Calculated properties

Al₃Ga₃InN₇ (R3m) / PBEsol (remark: doubtful) / ⟨ε∞⟩: 5.804 / κl,avg (300 K): 66.54 W/(m·K) / 300 K lattice thermal conductivity (LTC) transverse to the c axis: 86.25 W/(m·K) / κL along the c axis at 300 K: 27.13 W/(m·K) / direction-averaged lattice contribution to the thermal conductivity at 300 K with every element isotopically pure: 70.63 W/(m·K) / isotropically averaged refractive index n(λ → ∞): 2.409
Co₃Fe₂Ge (P-3m1) / optB88-vdW (remark: doubtful: it includes the strain energy of another functional's geometry) / formation enthalpy: -0.09 eV per atom
Br₅ClIn₂Tl₂ (P1) / PET-OMAD-S (machine-learned potential) / cell volume per atom: 34.5 Å3/atom
LaNaSSe (R3m) / HSE06 / formation enthalpy: -2.00 eV per atom
Ti₂W (P-3m1) / PBEsol / density of states N(E) averaged over approximately EF ± 0.2 eV: 1.387 states/eV per atom / Fermi velocity averaged over the Fermi surface: 2.794 10⁵ m/s / direction-averaged ωp: 5.276 eV / in-plane Drude plasma frequency: 4.553 eV / Drude ħω_p (c-axis component): 6.485 eV / direction-averaged ρλ: 6.651 10⁻¹⁶ Ω m²
S₈Ti₃Zr (R-3m) / r2SCANh / calculated Eg: 0.45 eV
Pd₅Zn (C2/m) / PBEsol / cell volume per atom: 14.3 Å3/atom
Ba₃O₉PbZr₂ (P-3m1) / B1WC / calculated Eg: 4.27 eV
Al₂LiNbO₆ (R3) / r2SCAN / static dielectric constant: 14.6
Co (Pm-3n) / HSE06 / magnetization M: 2.02 μB/atom; vs measured: Co (hexagonal, P63/mmc): saturation moment per atom 1.715 μB (near 0 K)
PNO2Br6 (C2/m) / rVV10 / average first-shell bond length around the Br site: 2.436 Å
Fr5CuO2Te (P4/mmm) / PBEsol / formation enthalpy: -0.97 eV per atom